{"formula": "clean (2 × 1) Si(001) surface", "case": "band of the Ge-Si stretch of SiH3 bonded to Ge (mixed with the motion of the slab's own bonds; one mode per cell) at the reacting site after the step SiH4(g) → SiH3* + H* (at neighbouring atoms of two dimers in one row (bare Si and bare Ge)), 2.4 nm² cell", "xc": "r²SCAN+rVV10", "remark": "the product may have lower forms", "ν̃_harm [1/cm]": 352, "ω_harm (D in place of H) [1/cm]": 340}
{"formula": "(101)-oriented alpha-cristobalite SiO2 with 4.9 Q3 Si-OH surface sites per nm²", "case": "band of the bend of OH bonded to Si (mixed with the motion of the slab's own bonds; Si-O stretch of OH bonded to Si; the higher in wavenumber of 2 such; 3 modes per cell) at the reacting site before the step O-H* + HfBr4 → O-HfBr3* + HBr, 1.6 nm² cell", "xc": "PBEsol", "remark": "such values missed their lab check in r2SCAN+rVV10", "intensity-weighted ⟨ν̃_harm⟩ [1/cm]": 991}